Calculated properties

[r2SCAN+rVV10//rev-vdW-DF2] O2(ads) → 2 O(ads) on Rh(111) covered with 2.0 CH2CHCH2 nm⁻², A = 1.01 nm² (remark: the same calculation in rev-vdW-DF2 missed its lab check on clean surfaces' barriers; any barrier to entering the layer is left out; the slab's lower magnetic state isn't used): ETS − E(gas-phase reactant) = -1.75 eV
[RPBE//rev-vdW-DF2] reaction Mo((CH3)3CN)2(N(CH3)2)2* → Mo(CH3C(CH2)(CH3)N)((CH3)3CN)(N(CH3)2)2* + H* on Mo(110) precovered with 4.6 NH per nm², A = 1.75 nm²: ETS − E(gas-phase reactant) = 1.90 eV, ΔΔE_TS (covered − clean, each vs. gas phase) = 1.39 eV
[rev-vdW-DF2] reaction HCOOH* → HCO* + OH* on Ru(0001) precovered with 1.9 (EtCp) per nm², A = 1.59 nm² (remark: this method missed its lab check on clean surfaces' barriers; any barrier to entering the layer is left out): ETS − E(gas-phase reactant) = -0.51 eV